DFT results

YZrFe4Si4 in P4/mmm / r2SCAN / closest Si–Si contact distance: 2.31 Å / distance between the nearest iron and silicon atoms: 2.37 Å / distance between the nearest zirconium and silicon atoms: 2.90 Å / distance between the nearest yttrium and silicon atoms: 2.92 Å
Sn3Rh2Ca2 in C2/m / r2SCAN / DOS at EF: 0.45 per eV per atom